Calculated properties

Formula & Theory & r_Nb–C (new bond in product 1) [Å] & Mayer bond order (MBO) of the newly formed Nb–C bond in the first product & q_Nb (Hirshfeld, product 1) [e] & new Al–Cl bond length in the second product [Å] & Mayer bond order of the new Al-Cl bond in the second product & Hirshfeld (stockholder) charge on the second product's Al atom [e] \\
\hline
ligand-exchange pathway from NbCl5 + Al(CH3)3 to Nb(CH3)Cl4 + Al(CH3)2Cl in the gas phase & ωB97X-D3(BJ) & 2.14 & 1.13 & 0.75 & 2.11 & 1.14 & 0.58 \\